Calculated properties

PtAl2 (Fm-3m), Ir on Pt's site by r²SCAN (remark: not checked against measurements) -> defect formation energy of dissolved Ir, chemical potentials fixed by bulk Ir and bulk Pt 0.58 eV
Al1 Mo3 (Pm$\bar{3}$n), bound P–vacancy pair, with the vacancy on the Mo site,, 11 Mo and 1 Al neighbouring P, after migration of one Al from its own sublattice to that of Mo, energy to create the vacancy included, P supplied by P2 gas, Mo removed to a pure Mo reservoir by r²SCAN (remark: not checked against measurements) -> energy of solution ΔE$_{sol}$ (ZPE not included) -0.10 eV, ZPE-corrected solution energy -0.08 eV
N1 Ti1 (Fm$\bar{3}$m), carbon interstitial defect, stablest configuration, C reservoir: diamond by r2SCAN+rVV10 on rescaled r2SCAN geometries (remark: not checked against measurements) -> energy of solution ΔE$_{sol}$ (ZPE not included) 5.70 eV
N1 V1 (P$\bar{6}$m2), platinum incorporated on the nitrogen sublattice, rich limits from the elemental reference phases or the onset of spontaneous vacancy formation, neglecting secondary compound phases by optB86b-vdW on r2SCAN geometries (remark: not checked against measurements; may not be converged with the cell's size) -> Pt impurity formation energy in the V-rich limit, referenced to bulk Pt 7.16 eV, Pt impurity formation energy in the N-rich limit, referenced to bulk Pt 9.89 eV
Mo2 N1 (I4$_1$/amd), calcium incorporated on the molybdenum sublattice by optB86b-vdW on r2SCAN geometries (remark: not checked against measurements; the host's order may not be its lowest; the perfect host can distort, which makes this less sure; may not be converged with the cell's size) -> defect formation energy of dissolved Ca, chemical potentials fixed by bulk Ca and bulk Mo -0.46 eV
N1 V2 (P$\bar{3}$1m), bound F–vacancy pair, with the vacancy on the N site,, lowest-energy N site, F coordinated by 6 V, vacancy formation energy included, F referenced to F$_2$ gas and N to the pure element by PBEsol on rescaled r2SCAN geometries (remark: not checked against measurements) -> energy of solution ΔE$_{sol}$ (ZPE not included) 2.32 eV, solution energy with zero-point vibrational energy (ZPVE) evaluated at the r2SCAN level 2.35 eV
B2 Ti1 (P6/mmm), gallium incorporated on the boron sublattice, rich limits from the elemental reference phases or the onset of spontaneous vacancy formation, neglecting secondary compound phases by PBEsol on r2SCAN geometries (remark: not checked against measurements; may not be converged with the cell's size) -> Ga impurity formation energy in the Ti-rich limit, referenced to bulk Ga 2.42 eV, Ga impurity formation energy in the B-rich limit, referenced to bulk Ga 4.11 eV
Mo1 P1 (P$\bar{6}$m2), gold incorporated on the phosphorus sublattice, rich limits from the elemental reference phases or the onset of spontaneous vacancy formation, neglecting secondary compound phases by PBEsol on r2SCAN geometries (remark: not checked against measurements) -> Au impurity formation energy in the Mo-rich limit, referenced to bulk Au 2.05 eV, Au impurity formation energy in the P-rich limit, referenced to bulk Au 3.57 eV
C1 Nb1 (Fm$\bar{3}$m), bound Cl–vacancy pair, with the vacancy on the Nb site,, Cl at Nb vacancy, 5 Nb and 9 C neighbours, host C displaced off lattice sites, vacancy formation included, Cl$_2$ gas and elemental Nb references by r²SCAN (remark: not checked against measurements; the defect's cell may have distorted, which slightly raises its energy) -> energy of solution ΔE$_{sol}$ (ZPE not included) 6.08 eV, ZPE-corrected solution energy 6.12 eV
Al1 Rh1 (Pm$\bar{3}$m), tungsten incorporated on the rhodium sublattice, rich limits from the elemental reference phases or the onset of spontaneous vacancy formation, neglecting secondary compound phases by PBEsol on r2SCAN geometries (remark: not checked against measurements) -> W impurity formation energy in the Rh-rich limit, referenced to bulk W 3.04 eV, W impurity formation energy in the Al-rich limit, referenced to bulk W 1.10 eV
ZrB2 (P6/mmm), Pt on Zr's site, rich limits set by the pure elements or spontaneous vacancies, ignoring other compounds by PBEsol on r2SCAN geometries (remark: not checked against measurements; may not be converged with the cell's size) -> Pt impurity formation energy in the Zr-rich limit, referenced to bulk Pt 5.59 eV, Pt impurity formation energy in the B-rich limit, referenced to bulk Pt 2.34 eV
Mo1 Si2 (I4/mmm), chromium incorporated on the molybdenum sublattice by optB86b-vdW on r2SCAN geometries (remark: not checked against measurements; may not be converged with the cell's size) -> defect formation energy of dissolved Cr, chemical potentials fixed by bulk Cr and bulk Mo 0.62 eV
amorphous TiSi2O6, one He atom, at one cell's lowest site, centred 3.2 Å from the nearest atom of the undisturbed glass, closest contact He to O 3.20 Å by PBE0-D3(BJ) on r2SCAN+rVV10 geometries (remark: not checked against measurements; a learned potential made the glass) -> gas insertion energy E$_{ins}$ (w.r.t. the free gas, negative for binding) -0.06 eV
single added Ni atom in borophosphosilicate glass of composition B:P:Si = 3:2:14, charge state q = +1, electron chemical potential at midgap, average over the cells' most stable sites by HSE06 on r2SCAN geometries (remark: not checked against measurements; the glass is a bond-switching model) -> incorporation energy relative to an isolated Ni atom -2.92 eV
Al1 C1 V2 (P6$_3$/mmc), gold interstitial defect by r²SCAN (remark: not checked against measurements) -> heat of solution of Au from bulk gold 3.06 eV
Al3 Nb1 (I4/mmm), manganese incorporated on the niobium sublattice, rich limits from the elemental reference phases or the onset of spontaneous vacancy formation, neglecting secondary compound phases by optB86b-vdW on r2SCAN geometries (remark: not checked against measurements) -> Mn impurity formation energy in the Nb-rich limit, referenced to bulk Mn 1.24 eV, Mn impurity formation energy in the Al-rich limit, referenced to bulk Mn -0.44 eV
amorphous Y$_2$Si$_2$O$_7$ network, one H2 molecule, guest in the most stable position of one cell, its centre 2.49 Å from the nearest atom of the empty glass, nearest guest–host pair H–O at 2.18 Å by r2SCAN on r2SCAN+rVV10 geometries (remark: not checked against measurements; a learned potential made the glass) -> gas insertion energy E$_{ins}$ (w.r.t. the free gas, negative for binding) 0.03 eV
Ir interstitial in a-SiOCN with 11% H, charge state q = +1, electron chemical potential at midgap, average over the cells' most stable sites by r2SCAN+rVV10 on r2SCAN geometries (remark: not checked against measurements; the glass is a bond-switching model) -> incorporation energy with respect to bulk Ir 3.75 eV, incorporation energy relative to an isolated Ir atom -3.83 eV
an extra Sn atom in amorphous Ni50Ta50, relaxed from the largest voids, mean over sites by r²SCAN (remark: not checked against measurements; a learned potential made the glass) -> incorporation energy with respect to bulk Sn 0.76 eV
Re (P63/mmc), Bi on Re's site by RPBE on r2SCAN geometries (remark: not checked against measurements) -> heat of solution of Bi from bulk bismuth 3.23 eV
Mo3 Si1 (Pm$\bar{3}$n), zinc incorporated on the molybdenum sublattice by PBEsol on r2SCAN geometries (remark: not checked against measurements) -> defect formation energy of dissolved Zn, chemical potentials fixed by bulk Zn and bulk Mo 1.93 eV
Ni2Al3 (P-3m1), Pd on Ni's site by r²SCAN (remark: not checked against measurements) -> defect formation energy of dissolved Pd, chemical potentials fixed by bulk Pd and bulk Ni -0.21 eV
amorphous Hf$_2$Si$_2$O$_5$N$_2$ network, one He atom, guest in the most stable position of one cell, its centre 2.6 Å from the nearest atom of the empty glass, nearest guest–host pair He–O at 2.64 Å by PBE0-D3(BJ) on r2SCAN+rVV10 geometries (remark: not checked against measurements; a learned potential made the glass) -> gas insertion energy E$_{ins}$ (w.r.t. the free gas, negative for binding) 0.01 eV
N1 Ta1 (P$\bar{6}$m2), chlorine interstitial defect, most stable configuration, Cl on the site of a displaced N atom, 6 Ta and 4 N neighboring Cl, host N left off lattice positions, Cl from HCl with H$_2$ evolution by PBEsol on rescaled r2SCAN geometries (remark: not checked against measurements; the small cell strains the interstitial, raising its energy) -> energy of solution ΔE$_{sol}$ (ZPE not included) 9.82 eV, solution energy with zero-point vibrational energy (ZPVE) evaluated at the r2SCAN level 9.86 eV
Ir1 Si1 (Pnma), tungsten incorporated on the iridium sublattice by RPBE on r2SCAN geometries (remark: not checked against measurements) -> defect formation energy of dissolved W, chemical potentials fixed by bulk W and bulk Ir 1.66 eV
Ru2Al3 (I4/mmm), Sn on Ru's site by RPBE on r2SCAN geometries (remark: not checked against measurements) -> defect formation energy of dissolved Sn, chemical potentials fixed by bulk Sn and bulk Ru 2.71 eV
Ni interstitial in a-GeS$_2$, charge state q = -1, electron chemical potential at midgap, average over the cells' most stable sites by DD-PBE0 on r2SCAN geometries (remark: not checked against measurements; a learned potential made the glass; the guest binds to a flaw of the glass in some cells; the glass settled further in some cells) -> incorporation energy relative to an isolated Ni atom -3.70 eV
NbSi2 (P6222), Cd on Nb's site by optB86b-vdW on r2SCAN geometries (remark: not checked against measurements) -> defect formation energy of dissolved Cd, chemical potentials fixed by bulk Cd and bulk Nb 4.22 eV
TiSi2 (Cmcm), Li on Si's site, the lowest of the inequivalent sites by PBEsol on r2SCAN geometries (remark: not checked against measurements) -> defect formation energy of dissolved Li, chemical potentials fixed by bulk Li and bulk Si 0.37 eV
Co interstitial in a-Al$_3$O$_3$N, charge state q = 0, lowest-energy site per supercell, averaged over supercells by PBEsol on r2SCAN geometries (remark: not checked against measurements; a learned potential made the glass) -> incorporation energy with respect to bulk Co 2.81 eV, incorporation energy relative to an isolated Co atom -3.01 eV
silicon (amorphous, hydrogenated, 10 at.% H, cell formula H$_{12}$Si$_{108}$), one Kr atom, guest in the most stable position of one cell, its centre 2.57 Å from the nearest atom of the empty glass, nearest guest–host pair Kr–H at 2.68 Å by r2SCAN+rVV10 (remark: not checked against measurements; a learned potential made the glass) -> gas insertion energy E$_{ins}$ (w.r.t. the free gas, negative for binding) -0.24 eV, zero-point vibrational energy (ZPVE) correction to the solution energy 0.01 eV
B2 Ta1 (P6/mmm), cadmium incorporated on the boron sublattice by PBEsol on r2SCAN geometries (remark: not checked against measurements) -> defect formation energy of dissolved Cd, chemical potentials fixed by bulk Cd and bulk B 6.68 eV